DFT results

formula & space group & method & result \\
\hline
YIr2Si2 & I4/mmm & r2SCAN meta-GGA & ε″ (interband, 0.5 eV) 20; ε″ (interband, 0.75 eV) 23; ε″ (interband, 1 eV) 24; ε″ (interband, 1.25 eV) 26; ε″ (interband, 1.5 eV) 17; ε″ (interband, 2 eV) 15 \\
Mn$_{2}$Fe & No. 139 & r2SCAN meta-GGA & ε″ (interband, 0.5 eV) 53; ε″ (interband, 0.75 eV) 41; ε″ (interband, 1 eV) 46; ε″ (interband, 1.25 eV) 36; ε″ (interband, 1.5 eV) 39; ε″ (interband, 2 eV) 16 \\
RhSe4 & P21/c & r2SCAN+rVV10 & ε″ (interband, 0.5 eV) 20; ε″ (interband, 0.75 eV) 16; ε″ (interband, 1 eV) 7.0; ε″ (interband, 1.25 eV) 5.1; ε″ (interband, 1.5 eV) 8.2; ε″ (interband, 2 eV) 13 \\
LaAuZn$_{2}$In & No. 119 & r2SCAN meta-GGA & ε″ (interband, 0.5 eV) 72; ε″ (interband, 0.75 eV) 53; ε″ (interband, 1 eV) 26; ε″ (interband, 1.25 eV) 17; ε″ (interband, 1.5 eV) 14; ε″ (interband, 2 eV) 16 \\
YScAu$_{2}$Si$_{2}$ & No. 156 & r2SCAN meta-GGA & ε″ (interband, 3 eV) 14; ε″ (interband, 5 eV) 9.6 \\
FeCo$_{7}$ & No. 65 & r2SCAN meta-GGA & ε″ (interband, 3 eV) 16; ε″ (interband, 5 eV) 4.4 \\
TaVWMo & No. 216 & r2SCAN meta-GGA & ε″ (interband, 3 eV) 22; ε″ (interband, 5 eV) 15 \\
LiFe$_{6}$Ge$_{5}$ & No. 166 & r2SCAN meta-GGA & ε″ (interband, 3 eV) 14; ε″ (interband, 5 eV) 12 \\
Pt$_{7}$InB$_{2}$ & No. 21 & r2SCAN meta-GGA & ε″ (interband, 0.5 eV) 100; ε″ (interband, 0.75 eV) 59; ε″ (interband, 1 eV) 41; ε″ (interband, 1.25 eV) 34; ε″ (interband, 1.5 eV) 28; ε″ (interband, 2 eV) 21 \\
HfTiPd & P4/nmm & r2SCAN meta-GGA & ε″ (interband, 3 eV) 14; ε″ (interband, 5 eV) 9.6 \\
AuBi & Cmcm & r2SCAN meta-GGA & ε″ (interband, 3 eV) 15; ε″ (interband, 5 eV) 4.7 \\
RuRh4Pd & P4/mmm & r2SCAN meta-GGA & ε″ (interband, 0.5 eV) 235; ε″ (interband, 0.75 eV) 115; ε″ (interband, 1 eV) 73; ε″ (interband, 1.25 eV) 57; ε″ (interband, 1.5 eV) 42; ε″ (interband, 2 eV) 28 \\
Ba$_{2}$Zn$_{4}$AlSi$_{3}$ & No. 115 & r2SCAN meta-GGA & ε″ (interband, 0.5 eV) 46; ε″ (interband, 0.75 eV) 21; ε″ (interband, 1 eV) 18; ε″ (interband, 1.25 eV) 14; ε″ (interband, 1.5 eV) 12; ε″ (interband, 2 eV) 19 \\
Ti$_{2}$Ni$_{9}$As & No. 123 & r2SCAN meta-GGA & ε″ (interband, 0.5 eV) 29; ε″ (interband, 0.75 eV) 51; ε″ (interband, 1 eV) 46; ε″ (interband, 1.25 eV) 52; ε″ (interband, 1.5 eV) 59; ε″ (interband, 2 eV) 31 \\
Sc$_{2}$Ir$_{3}$PtSi$_{4}$ & No. 115 & r2SCAN meta-GGA & ε″ (interband, 3 eV) 13; ε″ (interband, 5 eV) 8.6 \\
Ac$_{2}$Au$_{3}$Al$_{4}$Ge & No. 115 & r2SCAN meta-GGA & ε″ (interband, 0.5 eV) 71; ε″ (interband, 0.75 eV) 52; ε″ (interband, 1 eV) 35; ε″ (interband, 1.25 eV) 20; ε″ (interband, 1.5 eV) 16; ε″ (interband, 2 eV) 15 \\